DFT results

## NiAu5, (100) film, about 13 Å thick ({100} on the underlying tetragonal axes), with Zn for the outermost Au
HSE06 hybrid DFT results
density of states within about 0.2 eV of the Fermi level: 0.294 states/eV per atom

## WPt3Ni (C2/c)
WC results
density of states within about 0.2 eV of the Fermi level: 0.855 states/eV per atom

## V4CrIr5 (P4/mmm), (101) surface, 10.7 Å film
GGA-PBEsol results
density of states within about 0.2 eV of the Fermi level: 0.999 states/eV per atom

## YTi2Co3 (P4/mmm), (110) surface, 8.4 Å film
GGA-PBEsol results
density of states within about 0.2 eV of the Fermi level: 0.891 states/eV per atom

## Ti3Ni3Ge2Si (P-62m), (10-10) surface, 21.3 Å film
HSE06 hybrid DFT results
density of states within about 0.2 eV of the Fermi level: 0.392 states/eV per atom

## SrPdSi3 (I4mm), (100) surface, 6.4 Å film
HSE06 hybrid DFT results
remark: doubtful
density of states within about 0.2 eV of the Fermi level: 0.331 states/eV per atom

## Y3Au4Ga2 (C2/m), (010) surface, 4.5 Å film
GGA-PBEsol results
density of states within about 0.2 eV of the Fermi level: 0.891 states/eV per atom

## Ag6Al (R-3), (11-20) surface, 11.3 Å film
HSE06 hybrid DFT results
density of states within about 0.2 eV of the Fermi level: 0.271 states/eV per atom

## K2Pd2CoS4 (Fmmm), (110) surface, 5.3 Å film
DFT-LDA results
density of states within about 0.2 eV of the Fermi level: 0.718 states/eV per atom
spin polarisation near the Fermi level: -16.93 %
largest spin moment on one atom: 1.377 μB

## FeIr2Pd (R3m), (11-20) surface, 8.1 Å film
HSE06 hybrid DFT results
density of states within about 0.2 eV of the Fermi level: 0.523 states/eV per atom
spin polarisation near the Fermi level: 17.98 %
largest spin moment on one atom: 3.386 μB

## Fe2Co3Ge (P-3m1)
PBEsol+SOC results
density of states within about 0.2 eV of the Fermi level: 0.883 states/eV per atom
largest spin moment on one atom: 2.726 μB
largest orbital moment on one atom, in size: 0.061 μB

## SrPd2Si2, (100) film, about 8 Å thick, with Zn for the outermost Pd
TM results
density of states within about 0.2 eV of the Fermi level: 0.389 states/eV per atom